Simulation summary

Formula	Case	Functional	Remark	out-of-plane d33,f of a substrate-clamped film [pm/V]
wurtzite-type ZnO	(0001) film, 0% biaxial strain, single-domain	r²SCAN	not checked against measurements; may be wrong, to judge by measurements	5.70
Pca2₁ Hf0.5Zr0.5O2 with 3.12% Ba on cation sites, compensated by vacancies on 1.56% of O sites	(001) thin film under -3% epitaxial strain, equal biaxial, one Zr16Hf15BaO63 SQS supercell, single-domain, Cartesian 1 along the longest lattice vector of the polar cell, 3 along +P with fluorite as the zero of polarization	GGA-PBEsol	not checked against measurements; functionals disagree widely	-1.63
gadolinium-doped wurtzite AlN (16.7% of cation sites)	(0001) film, +1% epitaxial strain, one Al40Gd8N48 SQS supercell, single-domain state	LDA	the same calculation in r2SCAN+rVV10 missed its lab check	7.30
Pca2₁ Hf0.5Zr0.5O2 with 6.25% Er on cation sites, compensated by vacancies on 1.56% of O sites	(111) thin film under -2% epitaxial strain, equal biaxial, one Hf15Zr15Er2O63 SQS supercell, single-domain, Cartesian 1 along the longest lattice vector of the polar cell, 3 along +P with fluorite as the zero of polarization	r²SCAN	not checked against measurements	-3.48
Pca2₁ HfO2 with 3.12% Sr on cation sites, compensated by vacancies on 1.56% of O sites	(111) thin film under -1% epitaxial strain, equal biaxial, one Hf31SrO63 SQS supercell, single-domain, Cartesian 1 along the longest lattice vector of the polar cell, 3 along +P with fluorite as the zero of polarization	LDA	not checked against measurements	-2.44
Pca2₁ HfO2 with 6.25% Gd on cation sites, compensated by vacancies on 1.56% of O sites	(111) thin film under +2% epitaxial strain, equal biaxial, one Hf30Gd2O63 SQS supercell, single-domain, Cartesian 1 along the longest lattice vector of the polar cell, 3 along +P with fluorite as the zero of polarization	GGA-PBEsol	not checked against measurements	-0.05
ZrO2, polar orthorhombic phase (Pca21)	film orientation (101), biaxial strain 0%, domain state: single, tensor axes: 1 = long axis, 3 = P direction from the fluorite reference	GGA-PBEsol	not checked against measurements	-4.04
Pca2₁ ZrO2 with 6.25% Ga on cation sites, compensated by vacancies on 1.56% of O sites	(111) thin film under +1% epitaxial strain, equal biaxial, one Zr30Ga2O63 SQS supercell, single-domain, Cartesian 1 along the longest lattice vector of the polar cell, 3 along +P with fluorite as the zero of polarization	GGA-PBEsol	not checked against measurements	-0.97
Pca2₁ HfO2 with 6.25% Sc on cation sites, compensated by vacancies on 1.56% of O sites	(111) thin film under -2% epitaxial strain, equal biaxial, one Hf30Sc2O63 SQS supercell, single-domain, Cartesian 1 along the longest lattice vector of the polar cell, 3 along +P with fluorite as the zero of polarization	r²SCAN+rVV10	not checked against measurements	-2.28
lanthanum-doped wurtzite Al0.67Sc0.33N (16.7% of cation sites)	(0001) film, +3% epitaxial strain, one Al24Sc16La8N48 SQS supercell, single-domain state	LDA	the same calculation in r2SCAN+rVV10 missed its lab check	19.74
wurtzite AlN with Sc on 33.3% of the cation sites	(0001) film at -3% biaxial strain, one quasi-random Al32Sc16N48 cell, single domain	r²SCAN+rVV10	not checked against measurements	5.08
wurtzite GaN with Sc on 50% of the cation sites	(0001) film at +2% biaxial strain, one quasi-random Ga24Sc24N48 cell, single domain	GGA-PBEsol	the same calculation in r2SCAN+rVV10 missed its lab check	33.58
gadolinium-doped wurtzite AlN (8.33% of cation sites)	(0001) film, +1% epitaxial strain, one Al44Gd4N48 SQS supercell, single-domain state	r²SCAN+rVV10	this method missed its lab check	5.81
wurtzite AlN	(0001) film at -3% biaxial strain, single domain	LDA	not checked against measurements	2.47
lutetium-doped wurtzite GaN (16.7% of cation sites)	(0001) film, -1% epitaxial strain, one Ga40Lu8N48 SQS supercell, single-domain state	r²SCAN+rVV10	this method missed its lab check	3.26
polar Pca2₁ phase of Hf0.5Zr0.5O2 with 6.25 cat.% Si	(001) thin film under -2% epitaxial strain, equal biaxial, one Hf15Zr15Si2O64 SQS supercell, single-domain, Cartesian 1 along the longest lattice vector of the polar cell, 3 along +P with fluorite as the zero of polarization	r²SCAN	not checked against measurements	-3.07